First-principles data

Compound	Space group	System	Theory	Remark	Result
ZnPt3O6	Cmmm	bands: r2scan, direction: fastest, kelvin: 300, field: 300, length: 50	Monte Carlo on r2SCAN's valleys	with couplings borrowed from higher states	drift velocity of electrons at 300 kV/cm 0.33 10⁷ cm/s; mean energy of electrons at 300 kV/cm 0.056 eV; mean velocity of electrons over their first 50 nm at 300 kV/cm 0.32 10⁷ cm/s; electron mobility along the field by Monte Carlo 16 cm²/(V s)
Mg1 O2 Zn1	Pna2₁, No. 33	bands: hse06, direction: fastest, kelvin: 300, field: 300, length: 50	ensemble Monte Carlo (on r2SCAN's valleys corrected by HSE06)	-	drift velocity of electrons at 300 kV/cm 1.99 10⁷ cm/s; mean energy of electrons at 300 kV/cm 0.157 eV; mean velocity of electrons over their first 50 nm at 300 kV/cm 1.88 10⁷ cm/s; electron mobility along the field by Monte Carlo 310 cm²/(V s)
Ba1 In1 O6 Sb1 Sr1	F4̄3m, No. 216	-	ensemble Monte Carlo (on r2SCAN's valleys corrected by HSE06)	with imaginary phonons left out	drift velocity of electrons at 300 kV/cm 2.26 10⁷ cm/s
Sc3GaO6	R-3	bands: hse06, direction: fastest, kelvin: 300, field: 300, length: 50, deformation: 0.5	ensemble Monte Carlo (on r2SCAN's valleys corrected by HSE06, with an input set by hand)	with an input chosen by hand, with couplings borrowed from higher states	drift velocity of electrons at 300 kV/cm 0.24 10⁷ cm/s; mean energy of electrons at 300 kV/cm 0.052 eV; mean velocity of electrons over their first 50 nm at 300 kV/cm 0.237 10⁷ cm/s; electron mobility along the field by Monte Carlo 13 cm²/(V s)